DFT results

orthorhombic Tl2BeGeTe4 (Fmm2)
functional: HSE06
calculated band gap: 0.23 eV

rhombohedral Al3Ga3InSb7 (R3m)
functional: PET-OMat-S+D3(BJ) (machine-learned potential)
bulk modulus: 50 GPa

orthorhombic PtNi5Fe (Imm2)
functional: EAM (force field)
volume: 11.3 Å³ per atom

C7H8Cl2O4 (C2), at 4 GPa
functional: r2SCAN+D3(BJ)-ATM
mean electron mass: 4.20 electron masses

tetragonal rubidium cadmium trifluoride (P4/mmm), on the lattice of RbCoF3
functional: r²SCAN
mean distance to the nearest neighbour: 2.213 Å
mean distance from the Cd site to its 6 nearest neighbours: 2.047 Å

monoclinic Al6Zr3HfSc2 (C2), Imm2 order with 33% unlike pairs
functional: r²SCAN
density of states within about 0.4 eV of the Fermi level: 0.708 states/eV per atom

trigonal Ag2SrSeTe (P3m1), -3% biaxial strain in the (10-10) plane
functional: PET-OMAD-S (machine-learned potential)
volume: 25.1 Å³ per atom

Sc5GaAs6 (P4/mmm)
functional: AM05
density of states within about 0.4 eV of the Fermi level: 0.252 states/eV per atom